First-principles data

SnSiO4 [P312], +3% biaxial (0001) strain at constant perpendicular cell length by DFT-HSE06 => computed smallest direct gap 3.793 eV